Simulation summary

Compound & Symmetry & System & Method & Remark & Result \\
\hline
double perovskite CaBa$_{2}$TeO$_{6}$ & - & under an applied pressure of 6 GPa & PBEsol & - & mean atomic volume 14.1 Å³/atom \\
Mn$_{6}$Rb$_{2}$O$_{13}$ & C2/m, No. 12 & - & r²SCAN & - & maximum atom-resolved spin moment 3.030 μB \\
rhombohedral Sb & R-3m & +2% biaxial strain in the (0001) plane, other dimensions held & r2SCAN+D3(BJ) & doubtful & average DOS within approximately ±0.2 eV of the Fermi level 0.067 states/eV per atom \\
ReTe$_{2}$ & Pnma, No. 62 & - & r2SCAN+D3(BJ) & - & average DOS within approximately ±0.4 eV of the Fermi level 0.515 states/eV per atom \\